{"formula": "SnSc3B(310)", "sg": "Pm-3m", "xc": "DFT (PBEsol)", "E_surf [J/m²]": 1.74}
{"formula": "MoNb3", "sg": "P4/mmm", "xc": "r2SCAN meta-GGA", "volume per atom [A^3/atom]": 17.3}
{"formula": "MgCs2Te2(100)", "sg": "Ibam", "xc": "r2SCAN+rVV10", "E_surf [J/m²]": 0.26}
{"formula": "VMg7Ag24F48", "sg": "P-1", "xc": "r2SCAN meta-GGA", "heat of formation [eV/atom]": -2.01}
{"formula": "Al4HgP4Se", "sg": "R3m", "xc": "the study of doping limits (r2SCAN+rVV10, against HSE06's band edges)", "EC − EF at the n-type doping limit [eV]": 0.50, "p-type Fermi-level pinning energy above the valence-band maximum [eV]": 1.01}
{"formula": "PdSO3", "sg": "P21/m", "xc": "HSE06 hybrid DFT", "calculated band-gap energy [eV]": 2.37}
{"formula": "Mn2CuO6", "sg": "P-31m", "xc": "r2SCAN+U+rVV10", "B0 [GPa]": 175}
{"formula": "Hf6N", "sg": "P-31m", "case": "dilute Yb solute", "xc": "r2SCAN meta-GGA", "ytterbium heat of solution [eV]": 0.93, "solution energy of Yb at the solubility limit [eV]": 0.93, "lattice volume change per dissolved ytterbium atom [Å^3]": 4.8}
{"formula": "orthorhombic ZnSiN2", "sg": "Pna21", "xc": "r2SCAN+rVV10", "D_calc [g/cm3]": 4.94, "E_hull (compound itself excluded from the hull) [meV/atom]": -212, "crystal binding energy relative to isolated atoms [eV/atom]": 5.05}
{"formula": "Ga5P3Te3", "sg": "Pmm2", "xc": "r2SCAN+rVV10", "D_calc [g/cm3]": 5.08, "E_hull (compound itself excluded from the hull) [meV/atom]": 39, "crystal binding energy relative to isolated atoms [eV/atom]": 3.44}
{"formula": "W3B2(001)", "sg": "Fddd", "case": "slab: large", "xc": "RPBE", "RPBE adsorption energy of O [eV]": -0.97}
{"formula": "ZrCa6O8", "sg": "Fm-3m", "xc": "r2SCAN meta-GGA", "volume per atom [A^3/atom]": 14.5}